DFT-HSE06 predicts that interstitial Pt in α-quartz SiO2 (P3221) (charge +1, spin 1/2, about C2 symmetry, nucleus: Si with 4 O at 1.59 to 1.68 Å, 2.92 Å from the atom with the most spin, mean of 2 alike) (remark: the isotropic part lacks core polarization) has a ²⁹Si isotropic hyperfine coupling constant of 1.25 MHz and an anisotropic ²⁹Si hyperfine constant b (A∥ = a + 2b) of -0.46 MHz.
rev-vdW-DF2//r2SCAN+rVV10 gives the reaction O-H* + MoOF4 → O-MoF4(OH)* on a-Ta₂O₅ with an OH site density of 4.7 sites/nm² (lateral cell area: 1.27 nm²) (remark: not checked against measurements; one patch of a glass that a learned potential made; other bonds change too; the slab has a lower form) a reaction energy before product desorption, relative to the separated reactants, with the surface annealed of -1.42 eV.
DFT-HSE06 gives gallium at the tin position in rutile O₂Sn (charge 0, spin 1/2, about C2v symmetry, nucleus: Sn with 6 O at 2.05 to 2.08 Å, 4.19 Å from the atom with the most spin, mean of 4 alike) (remark: the isotropic part lacks core polarization) an a_iso(¹¹⁹Sn) of 8.48 MHz and an A_dip(¹¹⁹Sn) (A∥ = A_iso + 2A_dip) of -0.39 MHz.
r2SCAN+rVV10 gives NH₂/NH-bearing a-Si₃N₄ + 1.7 HCl(ads)/nm² in a rearranged geometry (lateral cell area of 1.16 nm²) (remark: a rebuilt layer, which a real surface needn't reach; one patch of a glass that a learned potential made) a no. of broken back bonds (whole cell) of 3.
DFT-HSE06 gives rhodium at the gallium position in zinc-blende AsGa a ZPL position for hole capture by a center of charge -1 of 0.85 eV.
DFT-r2SCAN gives polar o-Hf₀.₅Zr₀.₅O₂ with 6.25% of the cations replaced by Y and 1.56% of the O sites left vacant as compensation (stress-free, one SQS (Hf₁₅Zr₁₅Y₂O₆₃), homogeneous switching, polar layers become spacers and spacers become polar) (remark: not checked against measurements) a polarization switching barrier of 48.1 meV per formula unit, an energy of the switched state referenced to the as-built state, dopants staying on the same sites of 16.0 meV per formula unit and a half the switched polarization along c of 46.6 μC cm⁻².
transition-state theory on rev-vdW-DF2//r2SCAN+rVV10 gives the reaction [C5H14NSi]* + CoCp2 → C5H5* + [C5H14NSi]Co(C5H5)* (CoCp2 = bis(cyclopentadienyl)cobalt) at a full inhibitor layer of (dimethylamino)trimethylsilane (bound by SiMe3(NMe2) → SiC5H14N* + ½ H2; 2.0 per nm²), less one molecule per cell, on clean (0001) facet of Co (1.47 nm² supercell, gas pressure 10 Pa) (remark: not checked against measurements; from a constrained structure, not a true saddle; the final products' energy is unknown; with estimated vibrations) a log10 of the net rate per site in s⁻¹ at 150 °C, ignoring competing reactions of -23.7, a log10 of the net rate per site in s⁻¹ at 250 °C, ignoring competing reactions of -19.2 and a log10 of the net rate per site in s⁻¹ at 350 °C, ignoring competing reactions of -16.3.
rev-vdW-DF2//r2SCAN+rVV10 predicts that SiH₄ adsorbed on fluorinated anatase TiO₂(101), with 5.2 terminal F and 5.2 bridging F per nm² (non-dissociative adsorption, θ = 0.86 nm⁻²) (remark: not checked against measurements) has an E_ads (negative for stable adsorption) of -0.15 eV.
r2SCAN+rVV10 predicts that the removal of one surface atom as Mo(g) on initially bare Mo(110), after adsorbing 10.7 F per nm² (0.84 nm² cell) (remark: not checked against measurements; an upper bound) has an energy of removal at the most favourable site found, using surface ligands where any are needed of 6.13 eV.
DFT-r2SCAN gives an N dangling bond (backed by two Si) with added H near the interface of SiO2 on Si3N4 (3.7 Å into the a-Si₃N₄ from interface 2) (remark: one site in one model; a lower structure may be missing; not checked against measurements) an energy change on passivation, atoms exchanged with H₂ molecules, Fermi level at midgap of amorphous Si₃N₄ (negative if exothermic) of -1.40 eV.
r2SCAN+rVV10 gives tetragonal (P42/nmc) Hf0.5Zr0.5O2 with Y on 6.25% of the cation sites and Ta on 6.25% of the cation sites (clamped to the polar phase's (001) plane at 0% biaxial strain, in its own lowest orientation, one quasi-random Hf14Zr14Y2Ta2O64 cell) (remark: not checked against measurements) an ε_∞ (mean) of 4.89.
RPBE ΔSCF on r2SCAN+rVV10 geometries gives a surface W atom (bonded to 10 W, and to O of the adsorbate; 0.1 Å above the adsorbate-free surface's top heavy atom; one of 2 alike) beside the adsorbed product of the step MoO2Cl2 → MoO2Cl* + Cl* on uncovered (110) face of tungsten (surface concentration Γ = 0.88 nm⁻²) (remark: its lab check passed, but had no case like this; the product may have lower forms) a BE(W 4f7/2) relative to the Fermi edge with single-line experimental calibration of 31.53 eV and a W 4f7/2 core-level shift with respect to the substrate line of 0.14 eV.